clean Rh(111), P atom (bonded to 3 Cl, and to Rh of the surface) of intact adsorbed PCl3, surface concentration Γ = 1.01 nm⁻²
functional: RPBE ΔSCF on r²SCAN+rVV10 geometries
remark: its lab check passed, but had no case like this; at best metastable, as a reacted form is lower
P 2p3/2 binding energy (referenced to the Fermi level, calibrated to one measured line): 131.84 eV

trigonal niobium subnitride (Nb2N) (space group P-31m, #162), Bi diffusion by exchange with a vacancy, occupying the Nb lattice site, associated with a missing Nb atom
functional: r²SCAN
remark: not checked against measurements; the host rearranges differently round the pair and the lone vacancy
solute–vacancy binding energy (positive = attractive): 1.73 eV